Q: What does LDA give for the (010) surface of PdAuAg4 (C2/m) (6.1 Å film) (remark: doubtful: it includes the strain energy of another functional's geometry)?
A: The γ_surf is 1.59 J/m2.

Q: What does LDA give for a (101) slab of tetragonal Ti3GaN (P4/mbm, #127) (13.5 Å thick layer) (remark: doubtful: it includes the strain energy of another functional's geometry)?
A: The γ_surf is 2.62 J/m2.

Q: What does HSE12 give for a (110) slab of tetragonal Sr2Ca (I4/mmm, #139) (14.5 Å thick layer) (remark: doubtful: it includes the strain energy of another functional's geometry)?
A: The γ_surf is 0.36 J/m2.

Q: What does r2SCAN give for a (10-10) slab of trigonal MgZrSb2 (P-3m1, #164) (3.5 Å thick layer)?
A: The γ_surf is 0.93 J/m2.

Q: What does MACE-MPA-0 (machine-learned potential) give for the (100) surface of MnFe2Pt (I4/mmm) (7.2 Å film) (remark: not the ground state)?
A: The γ_surf is 2.18 J/m2.

Task: estimate the r2SCAN result for a (100) slab of monoclinic CuNiO2 (C2/m, #12) (7.2 Å thick layer) (remark: doubtful).
Answer: γ_surf 0.77 J/m2

Task: estimate the r2SCAN+SOC result for the (100) surface of Sr2Cu2Zn (Immm) (8.5 Å film) (remark: doubtful: it includes the strain energy of another functional's geometry).
Answer: γ_surf 0.75 J/m2

Task: estimate the PBEsol result for the (100) surface of Nb4Mo (I4/m) (10.9 Å film).
Answer: γ_surf 2.86 J/m2

Q: What does r2SCAN give for a (11-20) slab of hexagonal BaCaS2 (P63/mmc, #194) (10.4 Å thick layer)?
A: The γ_surf is 0.73 J/m2.

Task: estimate the PET-OMat-S (machine-learned potential) result for a (11-20) slab of hexagonal CoMoP2 (P63/mmc, #194) (8.2 Å thick layer).
Answer: γ_surf 1.92 J/m2

Q: What does EAM (force field) give for a (11-20) slab of trigonal Co3CuAl2 (P3m1, #156) (3.9 Å thick layer)?
A: The γ_surf is 1.77 J/m2.

Task: estimate the PBEsol result for the (100) surface of Cd3Hg2Te5 (Imm2) (9.2 Å film).
Answer: γ_surf 0.23 J/m2